{"formula": "In2O3-SnO2 glass (38.7 mol% SnO2, balance In2O3)", "xc": "r²SCAN with HSE06's shift", "remark": "a learned potential made the glass", "refractive index at 633 nm": 2.139}
{"formula": "ZrO2–WO3 glass (65 mol% ZrO2, 35 mol% WO3)", "xc": "DFT (r2SCAN)", "remark": "a learned potential made the glass", "static dielectric constant": 16.2}
{"formula": "amorphous Si94Y6 oxynitride with 48% N", "xc": "r²SCAN with HSE06's shift", "remark": "a learned potential made the glass", "computed Tauc gap [eV]": 4.96, "refractive index at 633 nm": 1.792}
{"formula": "SiO2-ZnO glass (molar ratio 84:16)", "xc": "r²SCAN with HSE06's shift", "remark": "a learned potential made the glass", "computed Tauc gap [eV]": 5.59, "refractive index at 633 nm": 1.510}
{"formula": "Se56.2As24Te19.8 glass", "xc": "hybrid DFT (HSE06)", "remark": "a learned potential made the glass", "computed gap without tail states [eV]": 1.88}
{"formula": "amorphous Nb64Ta30W6 oxide", "xc": "r²SCAN+rVV10", "remark": "a learned potential made the glass", "Young's modulus [GPa]": 66.8, "mean bond length [Å]": 1.952, "formation energy [eV/atom]": -2.84}
{"formula": "La2O3–HfO2–Al2O3 glass (57.7 mol% La2O3, 37.4 mol% HfO2, 4.9 mol% Al2O3)", "xc": "r²SCAN with HSE06's shift", "remark": "a learned potential made the glass", "computed Tauc gap [eV]": 5.17, "refractive index at 633 nm": 2.051}
{"formula": "amorphous Al70Ta21Si9 oxide", "xc": "a learned potential", "density [g/cm³]": 4.121, "number density [atoms/nm³]": 78.16, "mean coordination of the cations": 4.626}
{"formula": "ZrO2–SrO glass (63 mol% ZrO2, 37 mol% SrO)", "xc": "DFT (r2SCAN)", "remark": "a learned potential made the glass", "static dielectric constant": 18.4}
{"formula": "Ta2O5–MgO glass (57.5 mol% Ta2O5, 42.5 mol% MgO)", "xc": "r²SCAN with HSE06's shift", "remark": "a learned potential made the glass", "computed Tauc gap [eV]": 4.73, "refractive index at 633 nm": 2.038}
{"formula": "Ta2O5–Nb2O5–ZrO2–HfO2 glass (43.2 mol% Ta2O5, 16.8 mol% Nb2O5, 24 mol% ZrO2, 16 mol% HfO2)", "xc": "r²SCAN with HSE06's shift", "remark": "a learned potential made the glass", "computed Tauc gap [eV]": 4.51, "refractive index at 633 nm": 2.128}
{"formula": "Se77Si12Sb11 glass", "xc": "a learned potential", "density [g/cm³]": 4.096, "number density [atoms/nm³]": 31.80}
{"formula": "amorphous Al64Zr29Si7 oxynitride with 28% N", "xc": "DFT (r2SCAN)", "remark": "a learned potential made the glass", "static dielectric constant": 13.4}
{"formula": "SnO2–Ga2O3 glass (82.4 mol% SnO2, 17.6 mol% Ga2O3)", "xc": "DFT (r2SCAN)", "remark": "a learned potential made the glass", "static dielectric constant": 14.2}
{"formula": "amorphous Al63Ca17Zr12Si8 oxynitride with 40% N", "xc": "r²SCAN with HSE06's shift", "remark": "a learned potential made the glass", "computed Tauc gap [eV]": 4.18, "refractive index at 633 nm": 1.947}
{"formula": "amorphous B61Si39 oxynitride with 11% N", "xc": "r²SCAN+rVV10", "remark": "a learned potential made the glass", "density [g/cm³]": 2.067, "Young's modulus [GPa]": 44.8, "mean coordination of the cations": 3.35, "mean bond length [Å]": 1.497, "formation energy [eV/atom]": -2.47}